First-principles data

Q: What does scalar-relativistic r²SCAN give for a pair of neutral Cu and Hf atoms in vacuum (most stable electronic state found, plus sign indicates excess positive charge on the Hf side)?
A: The dipole moment with the atoms 1.4 Å apart is 3.71 D, the dipole moment with the atoms 1.5 Å apart is 2.38 D, the dipole moment with the atoms 1.6 Å apart is 2.35 D, the dipole moment with the atoms 1.8 Å apart is 2.00 D, the dipole moment with the atoms 2 Å apart is 1.40 D and the dipole moment with the atoms 2.2 Å apart is 1.20 D.

Q: What does r²SCAN-D4//PBE0-D3(BJ) give for the gas-phase reaction ZnH(nPr) → ZnH2 + propene (remark: not checked against measurements)?
A: The ΔH‡ (298 K), one step is 156.2 kJ mol⁻¹.

Task: estimate the transition-state theory on optB88-vdW//r²SCAN+rVV10 result for the reaction Mo(CO)6 → Mo(CO)5* + CO* at a full inhibitor layer of HCOOH (bound by HCOOH → CHO2* + ½ H2; 7.2 per nm²), less one molecule per cell, on bare Mo(110) slab (in-plane cell area 1.54 nm², pressure of the gas 10 Pa) (remark: not checked against measurements; from a constrained structure, not a true saddle; the inhibitors move aside, over an unknown barrier; the top may be a constrained point on the way into the layer; with estimated vibrations).
Answer: log₁₀ of the net reaction rate per surface site (s⁻¹) at 150 °C, side reactions ignored -14.7, log₁₀ of the net reaction rate per surface site (s⁻¹) at 250 °C, side reactions ignored -12.4 and log₁₀ of the net reaction rate per surface site (s⁻¹) at 350 °C, side reactions ignored -10.7

Task: estimate the r2SCAN meta-GGA result for an O atom (bonded to 3 In and 1 Zn; 2.73 Å from the defect) at an O vacancy holding one H (charge -1; as H on metal; the missing O was bonded to 1 In, 1 Ga and 1 Zn; nearest metals In at 1.7 Å, Ga at 1.8 Å, Zn at 2.1 Å, Zn at 2.8 Å and Ga at 3.1 Å) in amorphous InGaZnO4 (cooled at 3 K/ps) (remark: not checked against measurements; a learned potential made the glass; metals trap two of the electrons, and in HSE06 such forms are almost never as stable as charge +1; without the cell's charged background, about 0.2 eV higher per unit of positive charge; with the core hole its sign may differ).
Answer: O 1s binding energy shift in the initial-state approximation, relative to the O mean in the pristine film -0.35 eV and O 1s binding energy shift in the initial-state approximation, relative to the same atom without the defect -0.06 eV

Q: What does BEEF-vdW on rescaled rev-vdW-DF2 geometries give for Sn substituting for one Rh atom at a depth of 4.3 Å in Al/Rh-terminated RhAl(110) (remark: the same calculation in rev-vdW-DF2 missed its lab check on pure metals)?
A: The substitution energy referenced to solid α-Sn and solid Rh is 4.49 eV.

Q: What does rev-vdW-DF2 give for bromine transfer from adsorbed Ta(NH)Br2 to the N-terminated ε-TaN(10-11) surface to form adsorbed Ta(NH)Br (remark: the saddle is mainly another motion than the bond's breaking)?
A: The r(Ta···Br) of the scissile bond in the transition structure is 2.98 Å, the transition-state imaginary-mode wavenumber with immobile slab atoms, sign dropped is 32 cm-1, the total net Bader charge of the adsorbed species in the TS geometry is -0.36 e and the E_ZPE(TS) − E_ZPE(IS) is 0.00 eV.

Task: estimate the harmonic transition-state theory on RPBE//rev-vdW-DF2 result for the reaction H2* → 2 H* on Ru(0001) precovered with 2.0 tmm per nm² (1.02 nm² cell, tmm: trimethylenemethane).
Answer: log10 of the reverse rate coefficient in s⁻¹ per surface site at 300 °C, for unit coverages of the reacting species 7.6 and log10 γ (reaction probability per gas-phase collision with the surface, no blocking by the layer, 300 °C) -0.1

Q: What does transition-state theory on CCSD(T)//PBE0-D3(BJ) give for the gas-phase reaction Ge(OMe)4 + H2O → Ge(OH)(OMe)3 + MeOH (remark: not checked against measurements; the barrier from the reactants' complex may be much higher)?
A: The log10 of the pseudo-first-order rate coefficient (s⁻¹) at 200 °C under 100 Pa of the co-reactant is -4.9, the log10 of the pseudo-first-order rate coefficient (s⁻¹) at 300 °C under 100 Pa of the co-reactant is -3.6 and the log10 of the pseudo-first-order rate coefficient (s⁻¹) at 400 °C under 100 Pa of the co-reactant is -2.7.

Q: What does rev-vdW-DF2 give for the Co/Si-terminated CoSi(100) slab with W substituted for one of its top-layer Si atoms (remark: this method missed its lab check on pure metals; the clean slab may be magnetic)?
A: The ΔE_sub (W from W(s), Si to Si(s)) is 2.26 eV.

Q: What does HSE06 ΔSCF on r²SCAN+rVV10 geometries give for a Zr atom (in C6H20HfN3O3Zr; bonded to 3 O, and to 2 O of the surface) of the adsorbed product of the step Zr-O-H* + Hf(NMe2)4 → Zr-O-Hf(NMe2)3* + HNMe2 (earlier: ZrCl4 binds at O-H and loses Cl as HCl, then H2O replaces the grafted group's Cl with OH, releasing HCl (three times)) on low-cristobalite SiO2 (101) facet terminated by single silanols at 4.9/nm² (coverage = 0.61/nm2) (remark: not checked against measurements; the product may have lower forms; less sure, as electrons probably drifted into a level that the hole pulls down; less sure for a transition metal in a compound)?
A: The XPS chemical shift of Zr 3d5/2 vs. Zr bonded to 4 Cl in ZrCl4(g) is -1.49 eV.

Q: What does LC-ωPBE-D3(BJ)/SMD//B3LYP-D4 give for Si-O bond breaking by OH⁻(aq) in SiO2 modeled as a Si(OH)2F-OSi(OH)3 cluster (plus 2 explicit H2O, etchant conc. 1 M, proceeding associatively on a path other than the lowest found) (remark: this method missed its lab check)?
A: The Gibbs energy of activation at 25 °C taken as the largest increase from the reactants or any preceding minimum is 44.1 kJ mol⁻¹.

Q: What does r²SCAN on r²SCAN+rVV10 geometries give for vanadium-doped 2H-WSe2 (P63/mmc) at a doping level of 3.2×10²⁰ atoms/cm³ (2% W-site substitution) (layered bulk crystal, periodically repeated neutral dopants, lattice parameters fixed at the undoped r2SCAN+rVV10 values) (remark: not checked against measurements)?
A: The (E_VBM − EF)_SOC − (E_VBM − EF)_noSOC for the rigid-band pristine host with the same number of holes is -0.033 eV.

Q: What does r²SCAN+rVV10 give for polar orthorhombic HfO2 (space group 29) with cation-site Ca at 6.25% and compensating O vacancies on 3.12% of the O sublattice ((001) layer strained biaxially by -2%, random alloy modelled by a single Hf30Ca2O62 SQS, no domain walls, long axis as 1 and polarization direction as 3, fluorite taken as the nonpolar reference) (remark: not checked against measurements)?
A: The piezoelectric modulus e33 is -0.70 C m⁻², the piezoelectric modulus e31 is -0.44 C m⁻², the piezoelectric modulus e32 is -1.50 C m⁻², the piezoelectric modulus e15 is 0.03 C m⁻² and the piezoelectric modulus e24 is 0.64 C m⁻².

Q: What does RPBE give for Mo substituting for Si at the coincidence interface of tetragonal MoSi2(110) with N-terminated wurtzite AlN(000-1) (interface supercell with 4:9 surface cells, twist 0.1°, AlN strain components -2.8% and -3.1%, 1 antisite atom per 0.71 nm²) (remark: not checked against measurements; an idealized interface, with no sites tried inside the AlN)?
A: The segregation energy at the most stable site, relative to a substitutional site in bulk MoSi2 (negative = favorable segregation) is -3.38 eV.

Q: What does GGA-PBEsol give for scandium-doped wurtzite GaN (33.3% of cation sites) ((0001) film, -3% epitaxial strain, one Ga32Sc16N48 SQS supercell, single-domain state) (remark: not checked against measurements)?
A: The elastic stiffness constant C11 is 296 GPa, the elastic stiffness constant C12 is 157 GPa, the elastic stiffness constant C13 is 131 GPa, the elastic stiffness constant C33 is 296 GPa and the elastic stiffness constant C44 is 56 GPa.

Q: What does ωB97X-D3(BJ) give for gaseous PtMe2 (name: dimethylplatinum)?
A: The charge on the Pt atom from Hirshfeld population analysis (HPA) is 0.19 e and the Hirshfeld partial charge on each Me ligand is -0.10 e.

Q: What does HSE06 hybrid DFT give for V_O–H_i in zircon-type HfSiO4 (charge 0, spin 1/2, about Cs symmetry, nucleus: Si with 1 H at 1.47 Å and 3 O at 1.62 Å, 3.18 Å from the atom with the most spin) (remark: this charge is never the stable one; the isotropic part lacks core polarization)?
A: The eigenvalue of A(²⁹Si) closest to zero is -319 MHz, the median-magnitude eigenvalue of A(²⁹Si) is -319 MHz and the largest-magnitude principal value of the ²⁹Si hyperfine tensor is -349 MHz.

Task: estimate the ωB97M-V//ωB97X-D3(BJ) result for the gas-phase dissociation TeH(NHMe) → TeH + NHMe (remark: not checked against measurements).
Answer: bond dissociation energy D_0 1.84 eV

Q: What does B3LYP-D4/C-PCM with no outer waters give for the aqueous [Ta(C2H3O2)(OH)5]⁻ ion (octahedral, singlet, ligand bound by 1 carboxyl O; ligand, in any protonation state: acetate)?
A: The O–H distance for the bond involving the most positive hydrogen atom is 0.969 Å, the zero-point energy is 299.6 kJ mol⁻¹ and the co-ordination number of the tantalum centre is 6.

Q: What does r²SCAN+rVV10 give for layered hexagonal (held flat) AlN with Be on 8.33% of the cation sites and O on 8.33% of the anion sites (stress-free, one quasi-random Al44Be4N44O4 cell)?
A: The effective CN of Al is 4.7, the average bond length lav of Al is 1.933 Å, the effective CN of Be is 3.4, the average bond length lav of Be is 1.795 Å, the effective CN of N is 4.6 and the average bond length lav of N is 1.923 Å.

Q: What does RPBE give for the asymmetric 81° grain boundary (5 -2 2)/(-9 5 -6) in L10 TiAl (remark: not checked against measurements; sensitive to the k-points)?
A: The GBE is 0.96 J/m^2.

Task: estimate the HSE06 hybrid DFT result for the point defect Mn_Al in InAl7N8 in Cm, monoclinic (ordered-alloy cell, site 4b, N coordination number 4, mean interatomic distance to these N atoms 1.90 Å).
Answer: closest manganese–nitrogen distance, charge state -1 2.07 Å and distance of the Mn atom from the lattice site, charge -1 0.03 Å

Q: What does r²SCAN-D4//ωB97X-D3(BJ) give for the splitting of a free CFI molecule into neutral CI and F fragments (remark: not checked against measurements)?
A: The bond dissociation energy D_0 is 4.96 eV.

Task: estimate the RPBE ΔSCF on r²SCAN+rVV10 geometries result for an O atom (in C4O4W; bonded to C; one of 4 alike) of the adsorbed product of the step W(CO)5* → W(CO)4* + CO* (earlier: W(CO)6 dissociates at its bond to CO) on Ir(111) (clean surface) (coverage = 0.98/nm2) (remark: its lab check passed, but had no case like this; the product may have lower forms).
Answer: O 1s binding energy (referenced to the Fermi level, calibrated to one measured line) 531.71 eV